Computed values

γ-TiCu [P4/nmm], +1.5% biaxial strain in the (110) plane, other dimensions held by DFT-PBEsol => mean nearest-neighbor separation 2.576 angstrom, shortest bond length from Ti to its first coordination sphere 2.619 angstrom, longest Ti–neighbour distance in the first coordination sphere 3.176 angstrom
Mg$_{5}$ZnO$_{6}$ [C2/m], +2.4% biaxial strain in the (001) plane, other dimensions held by DFT-PBEsol => mean nearest-neighbor separation 2.110 angstrom, shortest bond length from Mg to its first coordination sphere 2.107 angstrom, longest Mg–neighbour distance in the first coordination sphere 2.160 angstrom
ScVBr$_{6}$ [P$\bar{3}$1m], +2% uniaxial strain along [1-100], other dimensions held by rVV10 => mean nearest-neighbor separation 2.588 angstrom, shortest bond length from V to its first coordination sphere 2.574 angstrom, longest V–neighbour distance in the first coordination sphere 2.577 angstrom
Mo$_{3}$Al [Pm$\bar{3}$n], on the lattice of V3Al by DFT-PBEsol => mean nearest-neighbor separation 2.452 angstrom, average of the 14 shortest interatomic distances from the Mo site 2.768 angstrom
SnMgO$_{2}$, two-dimensional crystal by DFT-PBE => mean nearest-neighbor separation 2.066 angstrom, distance between the outermost atomic planes 1.476 angstrom, unit-cell parameter a 3.936 angstrom, average of the 4 shortest interatomic distances from the Mg site 1.999 angstrom
ZnGa$_{2}$GeO$_{6}$ [P$\bar{6}$m2], on the lattice of ZnIn2GeO6 by DFT (r2SCAN) => mean nearest-neighbor separation 1.948 angstrom, average of the 6 shortest interatomic distances from the Ga site 2.186 angstrom
YSc$_{2}$InN$_{4}$ [Cm], +1.5% uniaxial strain along [100], other dimensions held by DFT-PBEsol => mean nearest-neighbor separation 2.283 angstrom, shortest bond length from Sc to its first coordination sphere 2.224 angstrom, longest Sc–neighbour distance in the first coordination sphere 2.394 angstrom
InGa$_{2}$Al$_{3}$N$_{6}$ [Cm], +1% uniaxial strain along [001], other dimensions held by DFT (r2SCAN) => mean nearest-neighbor separation 1.919 angstrom, shortest bond length from N to its first coordination sphere 1.856 angstrom, longest N–neighbour distance in the first coordination sphere 2.164 angstrom
WReS$_{4}$, two-dimensional crystal, +2% uniaxial strain along a shortest lattice vector, other dimensions held by DFT (r2SCAN) => mean nearest-neighbor separation 2.391 angstrom, distance between the outermost atomic planes 3.092 angstrom, shortest bond length from Re to its first coordination sphere 2.373 angstrom, longest Re–neighbour distance in the first coordination sphere 2.405 angstrom
RbFe2S3 [Cmcm], +1.6% uniaxial strain along [100], other dimensions held by DFT-PBE => mean nearest-neighbor separation 2.366 angstrom, shortest bond length from S to its first coordination sphere 2.135 angstrom, longest S–neighbour distance in the first coordination sphere 2.192 angstrom
orthorhombic PtSi, +2% uniaxial strain along [010], other dimensions held by DFT-PBEsol => mean nearest-neighbor separation 2.423 angstrom, shortest bond length from Pt to its first coordination sphere 2.423 angstrom, longest Pt–neighbour distance in the first coordination sphere 2.926 angstrom
FePtB$_{2}$ [Amm2], on the lattice of FeNiB2 by DFT-PBEsol => mean nearest-neighbor separation 1.917 angstrom, average of the 7 shortest interatomic distances from the Pt site 2.143 angstrom
Cd$_{2}$SO [P4/mmm], +1% biaxial strain in the (110) plane, other dimensions held by DFT (r2SCAN) => mean nearest-neighbor separation 2.542 angstrom, shortest bond length from O to its first coordination sphere 2.542 angstrom, longest O–neighbour distance in the first coordination sphere 2.607 angstrom
ScGe$_{2}$SbS$_{5}$, two-dimensional crystal, +0.5% biaxial strain in its plane by DFT-PBE => mean nearest-neighbor separation 2.651 angstrom, distance between the outermost atomic planes 12.42 angstrom, shortest bond length from Sb to its first coordination sphere 2.653 angstrom, longest Sb–neighbour distance in the first coordination sphere 2.909 angstrom
BiVTe$_{4}$ [Pmn2$_{1}$], on the lattice of BiTaTe4 by PBE+D3(BJ) => mean nearest-neighbor separation 2.770 angstrom, average of the 6 shortest interatomic distances from the V site 2.732 angstrom
Al2PAs [R3m], +1% uniaxial strain along [0001], other dimensions held by DFT-PBEsol => mean nearest-neighbor separation 2.401 angstrom, shortest bond length from Al to its first coordination sphere 2.383 angstrom, longest Al–neighbour distance in the first coordination sphere 2.471 angstrom
Bi$_{2}$Se$_{2}$Te, two-dimensional crystal, -1.5% biaxial strain in its plane by DFT-PBE => mean nearest-neighbor separation 2.955 angstrom, distance between the outermost atomic planes 7.426 angstrom, shortest bond length from Te to its first coordination sphere 3.254 angstrom, longest Te–neighbour distance in the first coordination sphere 3.254 angstrom
Hf$_{2}$TiVO$_{8}$ [Pm], +2.25% biaxial strain in the (010) plane, other dimensions held by DFT-PBEsol => mean nearest-neighbor separation 1.892 angstrom, shortest bond length from Hf to its first coordination sphere 1.936 angstrom, longest Hf–neighbour distance in the first coordination sphere 2.191 angstrom
Mg$_{10}$TlAl [C2], on the lattice of Mg10TlIn by DFT (r2SCAN) => mean nearest-neighbor separation 3.107 angstrom, average of the 12 shortest interatomic distances from the Al site 3.134 angstrom
Si, two-dimensional crystal by DFT-PBEsol => mean nearest-neighbor separation 2.243 angstrom, distance between the outermost atomic planes 0.000 angstrom, unit-cell parameter a 3.885 angstrom, average of the 3 shortest interatomic distances from the Si site 2.243 angstrom
ZrVSiGe [Pmm2], on the lattice of ZrTiSiGe by DFT (LDA) => mean nearest-neighbor separation 2.603 angstrom, average of the 10 shortest interatomic distances from the V site 2.739 angstrom
Fe2CoNi [P2/m], +2% uniaxial strain along [010], other dimensions held by DFT-PBEsol => mean nearest-neighbor separation 2.410 angstrom, shortest bond length from Ni to its first coordination sphere 2.410 angstrom, longest Ni–neighbour distance in the first coordination sphere 2.460 angstrom
HfTi$_{4}$C$_{2}$N$_{3}$ [Imm2], +2% biaxial strain in the (001) plane, other dimensions held by DFT-PBE => mean nearest-neighbor separation 2.171 angstrom, shortest bond length from Ti to its first coordination sphere 2.129 angstrom, longest Ti–neighbour distance in the first coordination sphere 2.270 angstrom
HfTiS$_{6}$, two-dimensional crystal, +1% biaxial strain in its plane by DFT-PBEsol => mean nearest-neighbor separation 2.297 angstrom, distance between the outermost atomic planes 5.705 angstrom, shortest bond length from Ti to its first coordination sphere 2.486 angstrom, longest Ti–neighbour distance in the first coordination sphere 2.647 angstrom